cubic ordered CaMg0.5Hg0.5 [Fm-3m, No. 225], wavelength: 555, thickness: 10 / PBEsol, for the best-conducting or the mean polarisation / lowest plasmon energy ħω_p (highest-conductivity or averaged polarization): 8.87 eV
tetragonal Mg2MnNSb [P4/mmm, No. 123] / HSE06 hybrid DFT / calculated smallest direct band-gap energy E_g,dir: 1.14 eV
hexagonal ErInO3 [P63cm, No. 185] / r2SCAN meta-GGA / average volume per atom: 14 A^3/atom
monoclinic BiLaNb2O8 [C2, No. 5] / r2SCAN+rVV10 / formation energy: -2.9 eV per atom
KNO3 [R3m] / r2SCAN meta-GGA / calculated band gap: 3.6 eV
tetragonal As4Ge2MgZn [I-4, No. 82] / r2SCAN+rVV10 / conduction-band density of states effective mass: 0.08 m₀ / lightest principal electron mass: 0.09 m₀ / largest principal value of the conduction-band effective mass tensor: 0.09 m₀ / energy separation to the next conduction band at the CBM: 0.68 eV / density of states effective mass of holes m_dh: 0.41 m₀ / smallest principal effective mass of holes: 0.27 m₀
rhombohedral H6IrK3Mg [R-3m, No. 166] / r2SCAN meta-GGA / density: 2.42 g cm⁻³ / cohesive energy of the solid: 2.60 eV per atom / electronic density of states at the Fermi level N(E_F): 0.164 per eV per atom
cubic H6LaNaRu [F-43m, No. 216] / r2SCAN meta-GGA / average volume per atom: 11 A^3/atom
cubic Br3CsGe [Pm-3m, No. 221] / r2SCAN+rVV10 / magnetization M: 0.0 μB/atom
trigonal Ge4PbS5 [P3m1, No. 156] / HSE06 hybrid DFT / calculated smallest direct band-gap energy E_g,dir: 0.96 eV
monoclinic GaKO6Sn2 [C2/m, No. 12] / r2SCAN meta-GGA / average volume per atom: 14 A^3/atom
tetragonal Al2NaRbTe4 [I422, No. 97] / r2SCAN+rVV10 / calculated band gap: 2.0 eV